Simulation summary

Crystal; Space group; Functional; Volume [A^3/atom]
HfNb₂Si₈V; No. 44; MACE-MPA-0 (machine-learned potential); 14.8